First-principles data

We ran DFT-PBEsol on the point defect Sn_{Bi} in ullmannite-type IrBiSe (1 in every 8 substituted) (remark: doubtful) and found that its substitution energy is -0.1 eV.
We ran SevenNet-0 (machine-learned potential) on the point defect Lu_{Ca} in CaZnO2 [Pnma, No. 62] (1 in every 8 substituted) and found that its substitution energy is -0.9 eV.
We ran OFR2 on the point defect P_{S} (site 5 of 7) in W3Mo2S7Se3 [Cm, No. 8] (1 in every 14 substituted) (remark: doubtful: it includes the strain energy of another functional's geometry) and found that its substitution energy is 1.8 eV.
When the point defect Bi_{Sb} (next to 1 Al and 3 In) in InAlPSb [P3m1, No. 156] (1 in every 18 substituted) is calculated with DFT-PBEsol, the substitution energy is 0.5 eV.
We ran hybrid DFT (HSE06) on the point defect Ga_{Si} (site 2 of 2) in Co6Hf2ZrSi6 [Fmmm, No. 69] (1 in every 18 substituted) and found that its substitution energy is 1.3 eV.
We ran MACE-MPA-0 (machine-learned potential) on the point defect Al_{Cd} in Cs2Cd2AsBi [P4mm, No. 99] (1 in every 8 substituted) and found that its substitution energy is 0.1 eV.
We ran DFT (r2SCAN) on Zr substituting for La in LaCuO3 [Ama2] (1 in 8) and found that its substitution energy is -0.5 eV.
We ran hybrid DFT (HSE06) on the point defect Si_{Ge} in Ti5GeSb2 [C2/c, No. 15] (1 in every 4 substituted) and found that its substitution energy is -0.3 eV.
We ran DFT-PBEsol on the point defect In_{Zn} (site 4 of 4) in Mg4Zn4S5Se3 [P3m1, No. 156] (1 in every 12 substituted) (remark: doubtful) and found that its substitution energy is 1.5 eV.
We ran DFT (r2SCAN) on the point defect Au_{Fe} in WFe4Zn [F-43m, No. 216] (1 in every 16 substituted) and found that its substitution energy is 1.3 eV.
When In substituting for Ga (site 2 of 2) in Ti12ZnGa3 [P4/mmm] (1 in 6) is calculated with MACE-MPA-0 (machine-learned potential), the substitution energy is 0.9 eV.
We ran r2SCAN+SOC on the point defect Pb_{Mg} in Mg2Sc2Au3Zn [P-4m2, No. 115] (1 in every 8 substituted) (remark: doubtful: it includes the strain energy of another functional's geometry) and found that its substitution energy is 1.0 eV.
We ran PET-OMat-S (machine-learned potential) on the point defect Au_{Ag} in RbK2Ag3Sb2 [R-3m, No. 166] (1 in every 12 substituted) and found that its substitution energy is -0.4 eV.
We ran DFT-PBEsol on Cu substituting for Pd (site 2 of 3) in Lu3Pd4 [R-3] (1 in 16) and found that its substitution energy is 1.3 eV.
We ran MACE-MPA-0+D3(BJ) (machine-learned potential) on the point defect Fe_{Cu} in chalcopyrite CuBSe2 (1 in every 8 substituted) and found that its substitution energy is 0.7 eV.
We ran DFT (r2SCAN) on the point defect C_{P} in enargite-type Cu3PSe4 (1 in every 4 substituted) and found that its substitution energy is 2.6 eV.